Computed values

ωB97M-V//ωB97X-D3(BJ) gives the gas-phase DI channel e⁻ + CF3CH=CF2 → 2e⁻ + CF2CHCF2 + F⁺ (parent molecule: 1,1,3,3,3-pentafluoropropene) a thermodynamic energy threshold E_thr at 0 K of 22.46 eV.
ωB97M-V//ωB97X-D3(BJ) predicts that the ionizing electron–Fe(CO)3 collision producing Fe(CO)2 + CO⁺ + 2e in the gas phase (remark: not checked against measurements) has a thermodynamic energy threshold E_thr at 0 K of 15.34 eV.
ωB97M-V//ωB97X-D3(BJ) gives the gas-phase dissociative electron attachment e⁻ + RuCp → Ru⁻ + Cp (remark: not checked against measurements; an atom's spin-orbit lowering may be too small) a thermodynamic energy threshold E_thr at 0 K of 2.38 eV.
ωB97M-V//ωB97X-D3(BJ) predicts that the reaction LaF2(g) + e⁻ → LaF(g) + F⁻(g) (remark: not checked against measurements; spin-contaminated) has a thermodynamic energy threshold E_thr at 0 K of 3.25 eV.
CCSD(T)//ωB97X-D3(BJ) gives the gas-phase ion-pair process e⁻ + FSO3H → SO2F⁺ + OH⁻ + e⁻ (parent molecule: fluorosulfonic acid) (remark: not checked against measurements) a thermodynamic energy threshold E_thr at 0 K of 12.73 eV.
ωB97M-V//ωB97X-D3(BJ) gives the gas-phase dissociative electron attachment e⁻ + HNEt2 → CH3CH2NHCH2CH2⁻ + H (parent molecule: diethylamine) (remark: not checked against measurements) a thermodynamic energy threshold E_thr at 0 K of 4.04 eV.
B2GP-PLYP-D3(BJ)//ωB97X-D3(BJ) gives the gas-phase dissociative ionization e⁻ + PtBr(CO)2 → Pt(CO)2 + Br⁺ + 2 e⁻ (remark: not checked against measurements) a thermodynamic energy threshold E_thr at 0 K of 13.18 eV.
B2GP-PLYP-D3(BJ)//ωB97X-D3(BJ) gives the gas-phase dissociative electron attachment e⁻ + HfCpH2 → HfCpH⁻ + H (remark: not checked against measurements; spin-contaminated) a thermodynamic energy threshold E_thr at 0 K of 2.79 eV.
B2GP-PLYP-D3(BJ)//ωB97X-D3(BJ) predicts that O atom elimination from CoOI2 upon gas-phase electron capture to leave the CoI2⁻ anion (remark: not checked against measurements; a ground state's spin is unsure) has a thermodynamic energy threshold E_thr at 0 K of -1.01 eV.
r2SCAN-D4//ωB97X-D3(BJ) gives the gas-phase dissociative electron attachment e⁻ + GeH2(tBu) → GeH2 + tBu⁻ (remark: not checked against measurements) a thermodynamic energy threshold E_thr at 0 K of 2.00 eV.
CCSD(T)//ωB97X-D3(BJ) gives the gas-phase dissociative ionization e⁻ + Cu(NHMe) → Cu⁺ + NHMe + 2 e⁻ (remark: not checked against measurements) a thermodynamic energy threshold E_thr at 0 K of 10.06 eV.
B2GP-PLYP-D3(BJ)//ωB97X-D3(BJ) gives the gas-phase ion-pair formation e⁻ + MoF5(NHMe) → MoF4(NHMe)⁺ + F⁻ + e⁻ (remark: not checked against measurements) a thermodynamic energy threshold E_thr at 0 K of 9.01 eV.
B2GP-PLYP-D3(BJ)//ωB97X-D3(BJ) gives the gas-phase dissociative ionization e⁻ + 4-MeC6H4NH2 → C7H7 (SMILES Cc1cc[c]cc1) + NH2⁺ + 2 e⁻ (parent molecule: 4-methylaniline) (remark: this method's mean absolute error is over its lab check's limit) a thermodynamic energy threshold E_thr at 0 K of 15.52 eV.
B2GP-PLYP-D3(BJ)//ωB97X-D3(BJ) gives the gas-phase ion-pair formation e⁻ + MoCl4(OiPr) → MoCl3(OiPr)⁺ + Cl⁻ + e⁻ (remark: not checked against measurements) a thermodynamic energy threshold E_thr at 0 K of 6.68 eV.
PBE0-D3(BJ)//ωB97X-D3(BJ) gives the reaction Si(SiH3)Cl(g) + e⁻ → Si(SiH3)(g) + Cl⁻(g) (remark: not checked against measurements) a thermodynamic energy threshold E_thr at 0 K of 0.76 eV.
PBE0-D3(BJ)//ωB97X-D3(BJ) gives the gas-phase dissociative ionization e⁻ + NiCp → Ni + Cp⁺ + 2 e⁻ (remark: not checked against measurements) a thermodynamic energy threshold E_thr at 0 K of 10.94 eV.
CCSD(T)//ωB97X-D3(BJ) predicts that the GeF(NH2)⁺ + F + 2e⁻ channel in electron ionization of gaseous GeF2(NH2) (remark: not checked against measurements) has a thermodynamic energy threshold E_thr at 0 K of 12.85 eV.
r2SCAN-D4//ωB97X-D3(BJ) gives the gas-phase dissociative ionization e⁻ + AlMe2Br → AlMe2 + Br⁺ + 2 e⁻ (remark: not checked against measurements) a thermodynamic energy threshold E_thr at 0 K of 16.34 eV.
PBE0-D3(BJ)//ωB97X-D3(BJ) predicts that the gas-phase ion-pair formation e⁻ + IrFCl3 → IrFCl2⁺ + Cl⁻ + e⁻ (remark: not checked against measurements; a ground state's spin is unsure) has a thermodynamic energy threshold E_thr at 0 K of 8.76 eV.
CCSD(T)//ωB97X-D3(BJ) gives the reaction AsF2Cl(g) + e⁻ → AsF2(g) + Cl⁻(g) (remark: not checked against measurements) a thermodynamic energy threshold E_thr at 0 K of -0.06 eV.
CCSD(T)//ωB97X-D3(BJ) predicts that the electron-impact fragmentation of CF3OH gas into the cation CF2OH⁺ and the atomic anion F⁻ (parent molecule: trifluoromethanol) (remark: not checked against measurements) has a thermodynamic energy threshold E_thr at 0 K of 9.93 eV.
ωB97M-V//ωB97X-D3(BJ) gives the gas-phase dissociative ionization e⁻ + Y(SH)3 → Y(SH)2⁺ + SH + 2 e⁻ (remark: not checked against measurements) a thermodynamic energy threshold E_thr at 0 K of 10.32 eV.
r2SCAN-D4//ωB97X-D3(BJ) predicts that the gas-phase dissociative ionization e⁻ + BCl(NMe3) → BCl⁺ + NMe3 + 2 e⁻ (remark: not checked against measurements) has a thermodynamic energy threshold E_thr at 0 K of 10.18 eV.
CCSD(T)//ωB97X-D3(BJ) gives the gas-phase dissociative electron attachment e⁻ + SnHMe → SnH + CH3⁻ (remark: not checked against measurements) a thermodynamic energy threshold E_thr at 0 K of 2.25 eV.